{"compound": "the reaction MoF* → Mo* + F* on Si-terminated Mo5Si3(110)", "method": "optB88-vdW//rev-vdW-DF2", "remark": "this method puts whole depositions too far uphill", "ΔEr (each adsorbed species calculated separately) [eV]": 0.85}
{"compound": "ligand-elimination step Rh(CH2CHCH2)* + H* → Rh* + CH3CHCH2* on Rh(111)", "method": "rev-vdW-DF2", "remark": "the saddle is only one stage's, and another may be higher; DFT didn't follow the whole path", "Rh–C distance in the transition state, breaking bond [angstrom]": 2.48, "forming C-H bond distance at the TS [angstrom]": 1.10, "transition-state imaginary-mode wavenumber with immobile slab atoms, sign dropped [cm-1]": 17, "net charge on the adsorbate at the saddle point (Bader partitioning) [e]": -0.02, "zero-point energy correction to the forward activation energy [eV]": 0.08}
{"compound": "(10-10) face of GaN with no preadsorbed species", "system": "etch step *Ga + *NH2 + HF(g) → *Ga-F + NH3(g) (HF turning NH2 into NH3; once the site has reacted with 2 HF), in-plane cell area of 0.99 nm²", "method": "transition-state theory on RPBE//r2SCAN+rVV10", "remark": "not checked against measurements; the products lie above the transition state", "log10 reaction rate (s⁻¹ per free site, from gas, 1 Torr, 250 °C)": -7.4, "log10 reaction rate (s⁻¹ per free site, from gas, 1 Torr, 600 °C)": -3.1, "log10 of the forward rate constant (s⁻¹) at 25 °C, starting from the adsorbed reactant": -11.9, "log10 of the forward rate constant (s⁻¹) at 250 °C, starting from the adsorbed reactant": -1.0, "log10 of the forward rate constant (s⁻¹) at 600 °C, starting from the adsorbed reactant": 4.8}
{"compound": "monoclinic hafnium oxide", "space_group": "P2_1/c, monoclinic", "system": "boron atom occupying a hafnium lattice site (BHf), charge -1, atom: O with 3 Hf at 2.06 to 2.11 Å, 2.3 Å from the defect", "method": "r2SCAN ΔSCF", "remark": "such values missed their lab check", "O 1s BE shift referenced to the same crystallographic site in the pristine host [eV]": -1.02, "O 1s binding energy minus its site-averaged value in the defect-free lattice [eV]": -0.78, "O 1s initial-state CLS vs. the equivalent site in defect-free bulk [eV]": -0.99, "final-state relaxation contribution to the O 1s BE shift from the perfect-lattice value at the same site [eV]": -0.03}